orthorhombic Hg2ZnO3 in Cmc21, no. 36 was studied in r²SCAN, where its magnetic moment equals 0.00 Bohr magnetons per atom.

Mg2V4B9 in Cmcm was studied in r²SCAN, where its magnetic moment equals 0.00 Bohr magnetons per atom.

monoclinic ZrGe7O16 in C2, no. 5 was studied in HSE, where its magnetic moment equals 0.00 Bohr magnetons per atom.

Within r²SCAN, BaCaH4 in Pnma is found to have a magnetic moment of 0.00 Bohr magnetons per atom.

Within r²SCAN, orthorhombic ZnIn2GeN4 in Pmn21, no. 31 is found to have a magnetic moment of 0.00 Bohr magnetons per atom.

Within r²SCAN, LuPa3N4 in Cmmm is found to have a magnetic moment of 0.00 Bohr magnetons per atom.

Within r²SCAN, hexagonal NaNbO2 in P63/mmc, no. 194 is found to have a magnetic moment of 0.00 Bohr magnetons per atom.

Within r2SCAN+rVV10, trigonal Sn3(SO4)2(SeO4)4 in P-3, no. 147 is found to have a magnetic moment of 0.00 Bohr magnetons per atom.

tetragonal KLaZn2Sb2O in P4/nmm, no. 129 was studied in r2SCAN+rVV10, where its magnetic moment equals 0.00 Bohr magnetons per atom.

Within r2SCAN+U, monoclinic PdCrO4 in C2/c, no. 15 is found to have a magnetic moment of 0.00 Bohr magnetons per atom.

Within r2SCAN+U+rVV10, triclinic CuMgTeSe3O10 in P1, no. 1 is found to have a magnetic moment of 0.00 Bohr magnetons per atom.

monoclinic BaHf2SnS6 in P21/m, no. 11 was studied in r2SCAN+rVV10, where its magnetic moment equals 0.00 Bohr magnetons per atom.